Calculated properties

Calculations on tetragonal Y4TiAl5 [P4/mmm, #123] with GGA-PBEsol (remark: without LO-TO splitting) yield a maximum zone-center phonon frequency (no LO-TO splitting) of 300 1/cm.
With HSE, we obtain for rhombohedral ZnAlAsS [R3m, #160] a computed bandgap energy of 2.29 eV.
Calculations on monoclinic GaAlS2Se [Cm, #8] (+2.4% [010] uniaxial strain) with r²SCAN yield an energy relative to the unstrained structure of 3.821 meV atom⁻¹ and a uniaxial stress σ (positive in tension) of 2.233 GPa.
With r²SCAN+D3(BJ), we obtain for monoclinic Hf2SnS4Te2 [Cm, #8] a crystal density of 5.840 g/cm3, a mean nearest-neighbour distance of 2.600 Å, a unit cell dimension a of 14.37 Å, a lattice parameter b of 3.704 Å, a lattice constant c of 9.788 Å and a conventional unit-cell parameter β of 110.3 degrees.
Calculations on orthorhombic Sc2FeRuIn2 [Amm2, #38] with r²SCAN yield a computed lowest direct bandgap of 0.387 eV.
With DFT-LDA, we obtain for monoclinic Zn3SO2 [Pm, #6] (remark: doubtful: the gap is so narrow that the bands may be crossed or inverted) a computed bandgap energy of 0.13 eV.
With r²SCAN, we obtain for monoclinic BeCd3Te3S [Cm, #8] a static εr of 10.6.
With r²SCAN+D4, we obtain for K3Ag3P2 [R-3m] a softest optical mode frequency at q = 0 (negative if unstable) of 69.21 1/cm, a direction-averaged optical dielectric constant of 6.941 and an orientationally averaged refractive index in the long-wavelength limit of 2.635.
Calculations on rhombohedral GaGeBi [R-3m, #166] with GGA-PBEsol yield a bulk modulus K of 47 GPa.
With CHGNet 0.3.0 (machine-learned potential), we obtain for antiperovskite Ni3ZnC (remark: without LO-TO splitting) a maximum zone-center phonon frequency (no LO-TO splitting) of 445 1/cm.
Calculations on MgAg2GeTe4 [I-42m] with DFT-LDA yield a softest optical mode frequency at q = 0 (negative if unstable) of 23.93 1/cm.
With GGA-PBEsol, we obtain for orthorhombic La3Bi2Te [Immm, #71] a bulk modulus K of 56 GPa.
Calculations on tetragonal Mo3Al2 [P4/mbm, #127] with r²SCAN yield an average DOS within approximately ±0.2 eV of the Fermi level of 0.750 states/eV per atom.
Calculations on Hg2Cd2SeTe3 [Fmm2] with r²SCAN yield a bulk modulus K of 43 GPa.
Calculations on tetragonal YInO2S [P4mm, #99] with LAK (remark: doubtful) yield a harmonic mean of the directional hole effective masses of 0.805 m₀.
With DFT-LDA, we obtain for tetragonal ZrIn2Ga [I4/mmm, #139] (remark: without LO-TO splitting) a maximum zone-center phonon frequency (no LO-TO splitting) of 197 1/cm.